{"formula": "Al2Ga3Sb3Se3", "sg": "Pmm2", "xc": "HSE12s", "remark": "doubtful: it includes the strain energy of another functional's geometry", "formation energy referenced to the Pmm2 phases of Al5Sb3Se3 and Ga5Sb3Se3 [meV/atom]": 19.52}